compound & space group & theory & refractive index n (λ → ∞) & high-frequency dielectric constant & refractive index at 589 nm & optical birefringence (λ → ∞) & optical anisotropy Δn (589 nm) & Abbe's number \\
\hline
KNaPtF₆ & P312 & r2SCAN shifted to the HSE06 gap & 1.48 & 2.19 & 1.49 & 0.015 & 0.016 & 52 \\